r²SCAN+D3(BJ) predicts that monoclinic ordered Sb₂AsTe₀.₅S₁.₅ (Cm, monoclinic) has a ρ of 5.489 g/cm³, a mean nearest-neighbour (NN) spacing of 2.514 angstrom, an a-axis length of 11.06 angstrom, a lattice parameter b of 4.014 angstrom, a length of lattice vector c of 12.79 angstrom and an angle β between the conventional lattice vectors a and c of 113.4 °.
vdW-DF3-opt2 gives the (10-10) surface of LaPt4Zn2Al (R-3m) (6.2 Å film) an electronic density of states near the Fermi level (within about 0.2 eV) of 0.437 states/eV per atom.
PET-OMAD-S (machine-learned potential) predicts that Li substituting for Cu (5-fold site) in Sr2Cu3InSn4 (P-4m2) (1 in 12) has a ΔE_sub of -0.28 eV.
rVV10 predicts that a sheet of FeNiSe4 (C2/m) (1 layer) has a cleavage energy E_cl of 0.59 J/m².
PBEsol+D3 predicts that Cd3HgZnS5 (R3m) (remark: doubtful: it includes the strain energy of another functional's geometry) has an enthalpy of formation of -0.64 eV per atom.
r²SCAN gives a neutral Te interstitial in Y10Sn3Te3 (P-62m) (32-atom cell) an electronic density of states near the Fermi level (within about 0.4 eV) of 0.704 states/eV per atom.
PBEsol predicts that FrAgS (Cmcm) has an incompressibility of 8 GPa.
r²SCAN predicts that an ultrathin sheet of tetragonal Hf₂SiAsTe₂ (P-4m2, tetragonal) (1 layer) has an electronic density of states near the Fermi level (within about 0.2 eV) of 0.206 states/eV per atom.
PBEsol gives As substituting for Ge (4-fold site) in ZrCuGe2 (P4/nmm) (1 in 16) an electronic density of states near the Fermi level (within about 0.4 eV) of 0.341 states/eV per atom.
WC predicts that the (100) face of orthorhombic SrSnS₂ (Pmn2₁, orthorhombic) (10.4 Å film) (remark: doubtful) has an E_surf of 0.76 J/m².
HSE06 predicts that the (001) surface of Cr2TeO6 (P42/mnm) (9.1 Å film) has an E_vac − E_VBM of 8.15 eV.
WC gives trigonal ordered Ga₀.₁₂₅Al₀.₈₇₅P (P3m1, trigonal) a calculated widest DOS gap near the Fermi level E_F of 1.639 eV and a calculated E_LUMO − E_HOMO of 1.639 eV.
LDA gives an ultrathin sheet of monoclinic In₅GaTeSe₅ (Cm, monoclinic) (1 layer) an electron band mass of 0.16 m0.
PBEsol gives Ag at the Pd position (site 3 of 4) in tetragonal TiPd₉Al₂ (P4/mmm, tetragonal) (1 in 36) an electronic density of states near the Fermi level (within about 0.4 eV) of 0.578 states/eV per atom.
SevenNet-l3i5 (machine-learned potential) predicts that tetragonal CaIn₂Ir₄Sn₄ (I-42m, tetragonal) (remark: without LO-TO splitting) has a highest phonon wavenumber at q = 0 (without LO–TO splitting) of 216 cm-1.
mBEEF gives trigonal VW₃CN₃ (P3m1, trigonal) (remark: doubtful: it includes the strain energy of another functional's geometry) an enthalpy of formation of -0.28 eV per atom.
WC predicts that the (010) face of orthorhombic LaYPd₂In₄ (Amm2, orthorhombic) (11.4 Å film) has a work function Φ of 3.54 eV.
r²SCAN predicts that monoclinic ZnGa₂Se₃Te (C2, monoclinic) has an enthalpy of formation of -0.67 eV per atom.
DD-RSH-CAM predicts that Ge at the C position (site 3 of 3) in orthorhombic AgC₄N₃ (silver tricyanomethanide) (Ima2, orthorhombic) (1 in 32) (remark: doubtful) has a calculated widest DOS gap near the Fermi level E_F of 2.848 eV.
rVV10 gives monoclinic Mo₃VSe₇Te (Cm, monoclinic) a mean atomic volume of 21.7 A^3/atom.
r²SCAN predicts that the (010) face of monoclinic Cu₂CdSiSSe₃ (Cm, monoclinic) (11.9 Å film) has an E_vac − E_VBM of 5.56 eV.
vdW-DF3-opt1 gives rhombohedral AuSn₃Te₄ (R3m, rhombohedral) an electronic density of states near the Fermi level (within about 0.4 eV) of 0.388 states/eV per atom.
MS1 predicts that neutral interstitial Al in hexagonal BaPt₄Al₆ (P-6m2, hexagonal) (33-atom cell, from the pure elements) (remark: doubtful: it includes the strain energy of another functional's geometry) has an energy of formation of 2.41 eV.
GW (G₀W₀@HSE06) predicts that indium vanadate-III has a calculated band gap of 5.58 eV.
PBEsol predicts that the (001) face of orthorhombic Ti₃Cr₂N₅ (Immm, orthorhombic) (14.6 Å film) has an E_surf of 2.74 J/m².
AM05 gives orthorhombic CaLaCuTe₃ (Cmcm, orthorhombic) a calculated widest DOS gap near the Fermi level E_F of 0.640 eV and a calculated E_LUMO − E_HOMO of 0.640 eV.
HSE06 predicts that a neutral He interstitial in CrMnSb2O8 (Cmmm) (24-atom cell, from the pure elements) (remark: not the ground state; doubtful: it includes the strain energy of another functional's geometry) has an energy of formation of 1.77 eV.
PBEsol predicts that cubic YGa₃ (Pm-3m, cubic) (remark: doubtful) has an electronic density of states near the Fermi level (within about 0.4 eV) of 0.348 states/eV per atom.
HISS predicts that the (10-10) surface of Sc3NiAl3Si2 (P-62m) (11.3 Å film) has a work function Φ of 3.41 eV.
PBEsol gives the (11-20) face of Nb₂CuC MAX phase (7.8 Å film) a calculated band gap of 0.00 eV.
HSE06 gives Sb substituting for Te (site 1 of 2) in Pb8Se5Te3 (C2/m) (1 in 9) a ΔE_sub of 1.69 eV.
r²SCAN+D4 predicts that Be2Mg4TeSe2S3 (Cm) has a directional harmonic mean hole mass ⟨1/m_h*⟩⁻¹ of 0.540 m0 and a formation energy referenced to the Cm phases of BeMg₂Te₂Se and BeMg₂SeS₂ of 58.20 meV/atom.